DFT results

With the RPA on a second structure type (on r2SCAN's orbitals), we obtain for wurtzite LiBr [P63mc] a relative energy ΔE of the NaCl-type structure (RPA) of 4 meV atom⁻¹.
With the RPA on a second structure type (on r2SCAN's orbitals), we obtain for cubic indium nitride a relative energy ΔE of the NaCl-type structure (RPA) of 136 meV atom⁻¹.
Calculations on actinium nitride [P63mc, No. 186] with the RPA on a second structure type (on r2SCAN's orbitals) yield a relative energy ΔE of the NaCl-type structure (RPA) of -25 meV atom⁻¹.
Calculations on wurtzite lithium chloride with the RPA on a second structure type (on r2SCAN's orbitals) yield a relative energy ΔE of the NaCl-type structure (RPA) of -5 meV atom⁻¹.